DFT results

Si(110) contacted by LuSi, with F segregated at the interface
functional: DFT-r2SCAN
interface energy: -0.44 J/m²

Fe as an interstitial at the interface of SiO2 on Si(001), graded model, 1.69×10¹⁴ per cm²
functional: DFT-HSE06
remark: energies inside the insulator are largely the cost of charging the slab; an idealized interface; this method failed its lab check
energy relative to the main interface site (as an interstitial, in the interior of Si): -0.23 eV
energy relative to the main interface site (as an interstitial, in the interface): 0.00 eV

BN(110) [F-43m]/La2O2Te(103) [I4/mmm]
functional: r2SCAN+rVV10 with HSE06 band edges
valence offset (film less substrate): -2.76 eV
conduction offset (film less substrate): 0.41 eV

In0.3125Al0.1875Ga0.5P/Ge interface on Ge(110)
functional: HSE06 + SOC
remark: this method failed a lab check: barrier for electrons
electron barrier from the first layer into the second: -0.367 eV

4H-SiC–amorphous Mg0.7Y0.3O0.84N0.21 interface
functional: dielectric-dependent PBE0
remark: a learned potential made the glass
computed insulator gap: 4.020 eV

Fm-3m NiSi2(111) on Fm-3m Ag(111)
functional: r2SCAN+rVV10
work of separation: 2.07 J/m²
shortest distance across: 2.44 Å
contact potential: 0.17 eV

Al0.75Ga0.25Sb/InAs interface on GaSb(001)
functional: HSE06 + SOC
electron barrier from the first layer into the second: -1.387 eV
hole barrier from the first layer into the second: 0.299 eV
computed first layer's gap: 1.350 eV
computed second layer's gap: 0.263 eV

InAlAs2(110) contacted by Cd
functional: DFT-r2SCAN
interface energy: 0.46 J/m²